Simulation summary

Q: What does r2SCAN+D4 give for InAg3O2 (#67)?
A: The energy of formation is -0.2 eV/atom.

Q: What does r²SCAN give for RuCo4Si10 (#71) (remark: doubtful: it includes the strain energy of another functional's geometry)?
A: The energy of formation is -0.4 eV/atom.

Q: What does revTPSS give for AlTaO4 (#88) (remark: doubtful: it includes the strain energy of another functional's geometry)?
A: The energy of formation is -2.9 eV/atom.

Task: estimate the PBEsol result for LaYSc2O6 (#156) (remark: doubtful: it includes the strain energy of another functional's geometry).
Answer: energy of formation -3.5 eV/atom

Q: What does PBE give for ordered HgS0.5Se0.5 (#156) (remark: doubtful: it includes the strain energy of another functional's geometry)?
A: The energy of formation is -0.1 eV/atom.

Q: What does MACE-MPA-0 (machine-learned potential) give for NaCuClBr (#160)?
A: The energy of formation is -1.0 eV/atom.

Q: What does PBEsol give for CaZrPt6B (#99)?
A: The energy of formation is -0.8 eV/atom.

Task: estimate the r2SCAN+SOC result for Pb7C (#38) (remark: doubtful: it includes the strain energy of another functional's geometry).
Answer: energy of formation 0.5 eV/atom

Q: What does RPBE give for RuCo2Pt3Ni2 (#99)?
A: The energy of formation is 0.0 eV/atom.

Q: What does PBEsol give for ordered SnGe1.5Si0.5N4 (#12)?
A: The energy of formation is -0.1 eV/atom.

Task: estimate the PBEsol result for TiTaHfCo9 (#99).
Answer: energy of formation -0.3 eV/atom

Q: What does rev-vdW-DF2 give for NbW3Te8 (#187)?
A: The energy of formation is -0.1 eV/atom.